Calculated properties

[r²SCAN] FeGa3 (space group P42/mnm), -0.75% uniaxial strain along [100]: hole conductivity effective mass (directional harmonic mean) = 1.334 m₀, energy relative to the unstrained structure = 0.504 meV atom⁻¹, axial stress under uniaxial loading (tensile positive) = -1.333 GPa
[r²SCAN] FeAu (space group P4/mmm): enthalpy of formation = 0.1 eV per atom
[HSE12s] AgPtB (space group P-3m1), -3% uniaxial strain along [11-20], other dimensions held: calculated E_gap = 0.0 eV
[r²SCAN] Ta2Ti5 (space group C2/m, #12): mean atomic volume = 17 Å3/atom